## Hf6PdAs2 (P31m, trigonal), Zr-for-Hf substitution (4-fold site), 1 of 18 replaced
GGA-PBEsol results
substitution energy E_sub: -0.04 eV

## YGaAl2N4 (Pm, monoclinic), Pb-for-Ga substitution, 1 of 4 replaced
HSE06 results
substitution energy E_sub: 4.17 eV

## HfCo2NiSi5 (P3m1, trigonal), Ge-for-Si substitution (site 5 of 5), 1 of 20 replaced
rev-vdW-DF2 results
remark: doubtful: it includes the strain energy of another functional's geometry
substitution energy E_sub: 0.55 eV

## AlB2-type hafnium diboride, Mo-for-Hf substitution, 1 of 8 replaced
r²SCAN+SOC results
substitution energy E_sub: 2.39 eV

## Cs2AuSb (Cmcm, orthorhombic), Te-for-Sb substitution, 1 of 8 replaced
r²SCAN results
substitution energy E_sub: 0.03 eV

## SnGe5SeTe5 (Pm, monoclinic), Bi-for-Sn substitution, 1 of 4 replaced
r²SCAN results
remark: doubtful
substitution energy E_sub: 0.78 eV

## PdCuAl2 (Fm-3m, cubic), Au-for-Pd substitution, 1 of 8 replaced
optB88-vdW results
remark: doubtful: it includes the strain energy of another functional's geometry
substitution energy E_sub: 1.18 eV

## Cs2RbFeF6 (Fm-3m, cubic), Co-for-Fe substitution, 1 of 4 replaced
r²SCAN results
remark: doubtful: it includes the strain energy of another functional's geometry
substitution energy E_sub: 1.94 eV

## IrGe4 (P3121), Y substituting for Ir, 1 in 6
GGA-PBEsol results
substitution energy E_sub: 1.62 eV

## GaBP2 (P-4m2, tetragonal), Si-for-P substitution, 1 of 16 replaced
SCAN+rVV10 results
remark: doubtful: it includes the strain energy of another functional's geometry
substitution energy E_sub: 1.36 eV

## niobium carbide (P63/mmc, hexagonal), vanadium-for-Nb substitution (site 1 of 2), 1 of 24 replaced
MACE-MPA-0 (machine-learned potential) results
substitution energy E_sub: 0.29 eV

## Cu2Ti3O8 (C2/m), Zr substituting for Ti (site 1 of 2), 1 in 6
PET-OMat-S+D3(BJ) (machine-learned potential) results
remark: not the ground state
substitution energy E_sub: -0.44 eV